niobium tungsten silicide (Nb4WSi) [P4/mcc] was studied in r2SCAN meta-GGA (remark: doubtful: it includes the strain energy of another functional's geometry), where its ΔH_f equals -0.1 eV atom⁻¹. Within PET-OMat-S (machine-learned potential), TiSi2C2Sn [P3m1] (remark: doubtful: it includes the strain energy of another functional's geometry) is found to have a ΔH_f of 0.1 eV atom⁻¹. AlTaP2Cl2 [P2/m] was studied in DFT (PBE), where its ΔH_f equals -0.4 eV atom⁻¹. lanthanum cerium nickel oxide (LaCeNiO4) [I4mm] was studied in DFT (PBE) (remark: doubtful), where its ΔH_f equals -2.6 eV atom⁻¹. Within PBE+U, NaGeVO5 [C2/c] is found to have a ΔH_f of -2.2 eV atom⁻¹. platinum palladium silicide (PtPdSi) [F-43m] was studied in r2SCAN meta-GGA (remark: doubtful: it includes the strain energy of another functional's geometry), where its ΔH_f equals 0.0 eV atom⁻¹. VNiCu intermetallic [Imm2] was studied in DFT (PBEsol), where its ΔH_f equals -0.1 eV atom⁻¹. Within PBE+U, Co4B6O13 [I-43m] is found to have a ΔH_f of -2.4 eV atom⁻¹. Within DFT (PBE), zinc sulfide [P3m1] (remark: doubtful: it includes the strain energy of another functional's geometry) is found to have a ΔH_f of -0.8 eV atom⁻¹. As measured, ZnS (phase not stated) has a formation enthalpy of -205 kJ/mol (298 K). barium scandium niobium sulfide (Ba2ScNbS6) [Fm-3m] was studied in r2SCAN meta-GGA, where its ΔH_f equals -1.9 eV atom⁻¹. Within DFT (PBEsol), Na2H2OS [Pm] is found to have a ΔH_f of -1.0 eV atom⁻¹. barium strontium titanium oxide (BaSr2Ti3O9) [P-3m1] was studied in DFT (PBEsol) (remark: doubtful: it includes the strain energy of another functional's geometry), where its ΔH_f equals -3.3 eV atom⁻¹. CaOsO2S [P4/mmm] was studied in SCAN (remark: doubtful: it includes the strain energy of another functional's geometry), where its ΔH_f equals -1.3 eV atom⁻¹. magnesium cadmium tin oxide (MgCdSn2O4) [P4mm] was studied in SCAN (remark: doubtful: it includes the strain energy of another functional's geometry), where its ΔH_f equals -1.6 eV atom⁻¹. platinum palladium nickel silicide (Pt2PdNiSi4) [Pm] was studied in revTPSS (remark: doubtful: it includes the strain energy of another functional's geometry), where its ΔH_f equals -0.6 eV atom⁻¹. Within r2SCAN meta-GGA, molybdenum zirconium titanium nitride (Mo2ZrTiN4) [Pmm2] (remark: doubtful: it includes the strain energy of another functional's geometry) is found to have a ΔH_f of -1.1 eV atom⁻¹. tungsten tantalum sulfide (WTaS4) [P-6m2] was studied in optB88-vdW (remark: doubtful: it includes the strain energy of another functional's geometry), where its ΔH_f equals -1.2 eV atom⁻¹. Within DFT (PBE), a 2D sheet of GeSb2SeTe3 is found to have a ΔH_f of -0.1 eV atom⁻¹. ordered In0.5Ga0.5Te [P3m1] was studied in PBE+D3(BJ), where its ΔH_f equals -0.3 eV atom⁻¹. niobium pentoxide [P2_1/m] was studied in DFT (PBE) (remark: doubtful: it includes the strain energy of another functional's geometry), where its ΔH_f equals -2.6 eV atom⁻¹. In the lab, Nb2O5 (phase not stated) shows a formation enthalpy of -1940 kJ/mol, or -2.87 eV/atom (298 K). indium gallium aluminum selenide (InGaAl2Se6) [Pm] was studied in DFT (PBEsol), where its ΔH_f equals -0.6 eV atom⁻¹. strontium hafnium arsenide (SrHfAs6) [Cm] was studied in PET-MAD-S 1.6 (machine-learned potential), where its ΔH_f equals -0.4 eV atom⁻¹. Within DFT (PBEsol), indium yttrium aluminum nitride (In2Y3Al3N8) [Pm] (remark: doubtful: it includes the strain energy of another functional's geometry) is found to have a ΔH_f of -1.3 eV atom⁻¹. W2TiGeSi5 [I4mm] was studied in DFT (PBE), where its ΔH_f equals -0.3 eV atom⁻¹.